Calculations on Ge/Cu(100) (single adatom) with r²SCAN+rVV10 yield a minimum adatom–Cu distance at the TS of the lowest-barrier hop of 2.27 Å, a saddle-point height over the outermost atom of the clean surface, lowest-energy hopping path of 1.78 Å, a Bader charge at the transition state of the lowest-barrier hop of 0.15 e and an absolute Hirshfeld spin moment of the adatom at the saddle point of the easiest hop of 0.00 μ_B.